trigonal MoF₆ (space group P-31m), pressure: 0.5 GPa by HSE06+D3 → computed energy band gap 6.01 eV
trigonal In₄Ga₂Te₃Se₃ (space group P3m1), -1.2% isotropic strain within the (0001) plane by HSE06+D3 → computed energy band gap 1.27 eV
Ta2Pd4Hg3 (space group C2/m) by HSE06 → computed energy band gap 0.00 eV
tetragonal MgSc₂SiN₄ (space group I-42m) by HSE06 → computed energy band gap 3.64 eV
PtO2, sheet, on the lattice of SnO2 by HSE06@PBE → computed energy band gap 2.89 eV
orthorhombic BAl₆P₂As₅ (space group Imm2) by PBEsol → computed energy band gap 0.57 eV
hexagonal Ti₄InSnC₂ (space group P-6m2) by HSEsol → computed energy band gap 0.00 eV
rhombohedral W₂Ru₅ (space group R-3m) by HSE06 → computed energy band gap 0.00 eV